Computed values

When BiAlB2O6 (C2) is calculated with HSEsol, the calculated band gap is 5.61 eV.
When Cd$_{2}$TeSe (P$\bar{4}$m2) is calculated with r2SCAN+rVV10, the mean atomic volume is 31.4 Å³/atom.
When Tb$_{3}$P$_{2}$Se (P$\bar{3}$m1) is calculated with r2SCAN meta-GGA (remark: 4f moments left out), the net spin moment is 0.00 μ_B/atom.
We ran r2SCAN meta-GGA on AgCd$_{2}$AlTe$_{4}$ (I$\bar{4}$2m) and found that its highest principal lattice thermal conductivity (LTC) at 300 K from an r2SCAN phonon BTE calculation is 2.33 W/mK.
We ran r2SCAN+rVV10 on Ag$_{2}$Au$_{3}$ (P4/m) and found that its mean atomic volume is 17.1 Å³/atom.
We ran r2SCAN meta-GGA on Pd$_{5}$Ag$_{4}$ (I4/mmm) and found that its bulk elastic modulus is 144 GPa.
When FeIrO$_{4}$ (I4$_{1}$md) is calculated with r2SCAN meta-GGA, the net spin moment is 0.00 μ_B/atom.
When Gd$_{2}$InSbO$_{7}$ (Imma) is calculated with HSE06, on the structure from r2SCAN, of the electrons alone, at long wavelengths, the linear birefringence is 0.007 and the refractive index is 1.985.
When the (11-20) surface of SrCu2GeS4 (P3221) is calculated with r2SCAN meta-GGA (remark: may be polar), the surface energy γ is 0.63 J m⁻².
We ran r2SCAN meta-GGA on Ag$_{2}$FeSnTe$_{4}$ (I$\bar{4}$2m) and found that its mean atomic volume is 31.9 Å³/atom.
We ran r2SCAN meta-GGA on La3Mn4Sn4 (Immm) and found that its net spin moment is 0.00 μ_B/atom.
When Ca$_{6}$N$_{3}$I$_{2}$Br (P$\bar{3}$m1) is calculated with r2SCAN meta-GGA, the highest principal lattice thermal conductivity (LTC) at 300 K from an r2SCAN phonon BTE calculation is 4.83 W/mK.
When the (001) surface of Ho5S7 (C2/m) is calculated with r2SCAN meta-GGA, the surface energy γ is 0.67 J m⁻².
When Sc$_{2}$Ti$_{2}$O$_{7}$ (C2/m) is calculated with Boltzmann equation in r2SCAN, the off-diagonal share of the lattice thermal conductivity at 300 K from r2SCAN Boltzmann transport is 8.07 %, the max-to-min anisotropy ratio of the phonon thermal conductivity at 300 K from r²SCAN BTE calculations is 1.21, the lowest principal lattice thermal conductivity at 300 K from the phonon Boltzmann equation with r2SCAN force constants is 6.42 W/mK, the mean phonon Γ/ω (r2SCAN, 300 K) is 2.9 % and the BTE-calculated mean phonon thermal conductivity κ$_{ph}$ at 300 K using the r²SCAN functional is 6.93 W/mK.
When RbNbO(P$_{2}$O$_{7}$) (P2$_{1}$/c) is calculated with r2SCAN meta-GGA, the static ε$_{r}$ is 7.7.
We ran HSE06 hybrid DFT on Sc$_{2}$GeTe$_{4}$ (R$\bar{3}$m) and found that its calculated band gap is 1.23 eV.
We ran r2SCAN meta-GGA on Zn$_{2}$SiSe$_{4}$ (I$\bar{4}$2m) and found that its r2SCAN phonon thermal conductivity in the a direction at 300 K from Boltzmann transport theory is 6.39 W/mK, its κ$_{ph}$(300 K) parallel to b from the Peierls–Boltzmann equation at the r²SCAN level is 6.39 W/mK, its c-axis phonon thermal conductivity κ$_{ph}$ at T = 300 K (Boltzmann transport equation, r²SCAN meta-GGA) is 9.81 W/mK, its phonon mean free path at 50% cumulative lattice thermal conductivity at 300 K (BTE, r2SCAN) is 96.5 nm, its mean κ$_{lat}$ at 300 K with no phonon–isotope scattering (r2SCAN phonon BTE) is 7.74 W/mK and its proportion of heat-carrying phonon scattering due to four-phonon interactions in an r2SCAN BTE calculation at 300 K is 9.0 %.
We ran r2SCAN+rVV10 on a (312)-oriented surface of Pr$_{4}$SnBi$_{2}$ (I$\bar{4}$2d) and found that its surface energy γ is 1.02 J m⁻².
When As$_{2}$Se$_{2}$S (C2/m) is calculated with r2SCAN+rVV10, the formation energy from the elements is -0.12 eV per atom.
When a (111)-oriented surface of Sr$_{2}$TmTaO$_{6}$ (P2$_{1}$/c) is calculated with r2SCAN meta-GGA, the surface energy γ is 1.33 J m⁻².
We ran r2SCAN+rVV10 on the (100) surface of LaSnO (P4/nmm) and found that its WF is 2.73 eV.
When NbO(AsO$_{4}$) (P4/n) is calculated with HSE06 hybrid DFT, the calculated direct band gap is 5.07 eV.
When Ti$_{5}$GeSb$_{2}$ (I4/mcm) is calculated with r2SCAN meta-GGA, the calculated band gap is 0.00 eV.
When a (10$\bar{1}$2)-oriented surface of Zr$_{5}$Sb$_{3}$O (P6$_{3}$/mcm) is calculated with DFT (PBEsol), the surface energy γ is 1.24 J m⁻².